When HfPd₂Te₆ [R3̄] is calculated with BEEF-vdW (remark: doubtful: the cell and its end members may not have kept one structure), the mixing enthalpy with respect to P3̄m1 PdTe₂ and P3̄m1 HfTe₂ is 98.16 meV/atom.